{"compound": "α-cristobalite SiO2(101) with 4.9 single silanols per nm²", "system": "band of the C-C stretch of CH3 bonded to C (mixed with the rock of CH3 bonded to C; the lower in wavenumber of 2 such; 4 modes per cell) at the reacting site after the step O-H* + Hf(NEt2)4 → O-Hf(NEt2)3* + HNEt2, 1.6 nm² cell", "method": "rev-vdW-DF2", "remark": "the product may have lower forms", "average interatomic distance in the bonds that stretch [angstrom]": 1.531}